Simulation summary

r2SCAN predicts that Al$_{5}$CuTi$_{6}$ in Cmmm, no. 65 has a bulk modulus of 117 GPa.

r2SCAN+U+rVV10 predicts that FeCa$_{3}$Cl$_{8}$ in C222, no. 21 has a Curie Weiss temperature of -0.64 K.

r2SCAN predicts that GaHf$_{4}$P in I422, no. 97 has a formation energy of -0.82 eV per atom.

r2SCAN+rVV10 predicts that K$_{3}$Po$_{2}$S in P$\bar{6}$2m, no. 189 has a formation energy of -0.92 eV per atom.